First-principles data

Pt3Pa (space group Pm-3m, no. 221) / PBE / formation energy: -0.87 eV per atom
BeGeF4 (space group P21, no. 4) / HSE06+D3 / formation energy: -2.73 eV per atom
BiSrRb (space group P4/nmm, no. 129) / HSE06 / formation energy: -0.79 eV per atom
Cu2MoTi3Zr2 (space group P4mm, no. 99) / r²SCAN+rVV10 / formation energy: -0.09 eV per atom
MnCu2O4 (space group P21, no. 4) / r²SCAN / formation energy: -1.25 eV per atom
BiPd3Mg4 (space group R-3m, no. 166) / r²SCAN / formation energy: -0.56 eV per atom
InTmF6 (space group P-6, no. 174) / r²SCAN / formation energy: -3.64 eV per atom
alpha-gallium germanium telluride / r²SCAN+rVV10 / formation energy: -0.28 eV per atom
NiTa2CSe (space group R-3m, no. 166) / r²SCAN+rVV10 / formation energy: -0.53 eV per atom
Sr2CuAlO4 (space group P21/m) / r²SCAN+rVV10 / formation energy: -2.67 eV per atom
WCsF4 (space group P4/mmm, no. 123) / r²SCAN+U / formation energy: -2.71 eV per atom
CuCaN (space group Pmmm, no. 47) / r²SCAN / formation energy: -0.64 eV per atom
V5O12P2 (space group P-1, no. 2) / r²SCAN+rVV10 / formation energy: -2.60 eV per atom
K2PdO2 (space group Immm) / r²SCAN+rVV10 / formation energy: -1.23 eV per atom
KNaTaNbO6 (space group R-3) / r²SCAN / formation energy: -2.80 eV per atom
lutetium oxide hydroxide (space group Pnma, no. 62) / r²SCAN+D4 / formation energy: -2.88 eV per atom
Al3AgTe5 (space group C2, no. 5) / r²SCAN / formation energy: -0.50 eV per atom
CaRh2IrB2 (space group Cmmm) / r²SCAN / formation energy: -0.68 eV per atom
Bi2O2S (space group R-3) / r²SCAN+D4 / formation energy: -1.07 eV per atom
Zr2IBr3 (space group Cm, no. 8) / r²SCAN+rVV10 / formation energy: -1.38 eV per atom
Ni(OH)2 (space group P-3m1) / r²SCAN+U+rVV10 / formation energy: -1.16 eV per atom [observed: formation enthalpy -128.6 kcal/mol (C6 type, 298 K)]
L12 Au3Cu, ISPIN = 1 / r²SCAN / formation energy: -0.02 eV per atom [observed: Au3Cu (phase not stated): formation enthalpy -16.1 kJ/mol (298 K)]
Cd2Rh3Sr (space group P6/mmm, no. 191) / r²SCAN / formation energy: -0.17 eV per atom
iron trifluoride (space group P6322, no. 182) / HSE06 / formation energy: -2.66 eV per atom [observed: FeF3 (R-3c): formation enthalpy -1020 kJ/mol]
MgOsO4 (space group Cmmm) / r²SCAN / formation energy: -1.73 eV per atom
NiLiP3O9 (space group R3, no. 146) / r²SCAN+U / formation energy: -2.29 eV per atom
Cs4Al6O11 (space group R-3m) / r²SCAN / formation energy: -2.71 eV per atom
MnLaSb2 (space group P4/nmm, no. 129) / r²SCAN+rVV10 / formation energy: -0.86 eV per atom
AuTi3N (space group Cmcm, no. 63) / PBEsol / formation energy: -1.10 eV per atom
Cd4CuLa5 (space group P4/mmm, no. 123) / r²SCAN / formation energy: -0.32 eV per atom
ScCrFeSi2 (space group Pbcm) / r²SCAN / formation energy: -0.51 eV per atom
Na2FeBr4 (space group Cmmm) / r²SCAN+U / formation energy: -1.38 eV per atom